Simulation summary

The (100) surface of tetragonal Ir₂HfSc (I4/mmm) (6.6 Å film) was studied in r2SCAN, where its work function equals 4.31 eV. Within r2SCAN, the (101̄0) surface of hexagonal Sn₃NiRh₂La₃ (P6̄2m) (12.9 Å film) is found to have a work function of 2.52 eV. The (110) surface of cubic GaCuNiRh (F4̄3m) (6.1 Å film) was studied in EV93, where its work function equals 4.24 eV. The (101̄0) surface of rhombohedral Ni₂CoRu (R3̄m) (5.1 Å film) was studied in PBEsol, where its work function equals 4.82 eV. The (100) surface of Zr4RhGe (I422) (9.8 Å film) was studied in HISS+SOC, where its work function equals 3.07 eV. Within PBEsol, the (110) surface of LaPtAuGa2 (P4/nmm) (6.6 Å film) is found to have a work function of 3.87 eV. The (001) surface of RbCuTe3 (C2/c) (15.4 Å film) was studied in optB88-vdW, where its work function equals 4.79 eV. The (001) surface of orthorhombic Ti₅C₄O (Immm) (7.6 Å film) was studied in HSE06, where its work function equals 3.50 eV.